First-principles data

Calculations on CoPtCu<sub>2</sub>Al<sub>4</sub> intermetallic in P4mm with PBEsol yield a bulk modulus of 156 GPa.

With r2SCAN, we obtain for Hf<sub>2</sub>MnNi<sub>2</sub> intermetallic in Immm a density of 11.22 g/cm³, a mean distance to the nearest neighbour of 2.490 Å, a lattice constant a of 4.032 Å, a lattice constant b of 5.131 Å, a lattice constant c of 7.574 Å and a mean distance from the Hf site to its 15 nearest neighbours of 2.995 Å.

Calculations on Ni3Pd3AgBi in Amm2 (spins ferromagnetic) with HISS yield a calculated band gap of 0.00 eV.

Calculations on the strontium yttrium fluoride SrYF<sub>5</sub> in P4/mmm with GW (G0W0 from PBEsol) yield a calculated band gap of 9.87 eV.

Calculations on TiMoMn<sub>4</sub> intermetallic in F-43m (+1.6% (001) biaxial strain) with PBEsol yield a volume of 12.3 Å³ per atom.

With PBEsol, we obtain for Mg<sub>3</sub>S<sub>2</sub>Se in P6<sub>3</sub>mc a calculated smallest direct gap of 2.775 eV.

With TM, we obtain for the lanthanum gallium antimonide LaGa<sub>2</sub>Sb in P4/mmm (remark: doubtful) a mean Fermi velocity of 6.290 10⁵ m/s.

With EV93, we obtain for La2Bi4O9 in C2 a hole mass (harmonic mean over directions) of 2.162 m_e.

With HSE06, we obtain for the barium ruthenium iron oxide Ba<sub>2</sub>RuFeO<sub>6</sub> in Fm-3m a magnetic moment of 0.80 μB per atom.

With PET-MAD-S 1.6 (machine-learned potential), we obtain for YPt<sub>2</sub>Al intermetallic in P6<sub>3</sub>/mmc (remark: without LO-TO splitting) a highest zone-center phonon of 293 cm⁻¹.

With evGW0@PBEsol, we obtain for arsenous chloride (AsCl<sub>3</sub>) in P2<sub>1</sub>/c (pressure: 8 GPa) a calculated smallest direct gap of 4.354 eV.

With optB88-vdW, we obtain for Na2YAsO4 in P2/m a hole mass (harmonic mean over directions) of 1.013 m_e.